Calculated properties

SnZn5Te6 [P3m1] by r2SCAN -> atomic volume 31 Å^3/atom
C2H2N2O [Pnma], at 4 GPa by r2SCAN+D3(BJ)-ATM -> atomic volume 9 Å^3/atom